tetragonal O8 P1 Sc2 V1 (I-4m2) by LDA+U → hole effective mass (harmonic mean over directions) 3.978 mₑ
trigonal O2 Pb1 S2 Sr1 Zn2 (P3m1) by mBEEF (remark: doubtful) → hole effective mass (harmonic mean over directions) 1.536 mₑ
PbGeO4 (P21/c) by HSE (remark: doubtful) → hole effective mass (harmonic mean over directions) 2.010 mₑ
cubic Ba2 Ga1 O6 V1 (Fm-3m) by AK13 (remark: doubtful) → hole effective mass (harmonic mean over directions) 1.622 mₑ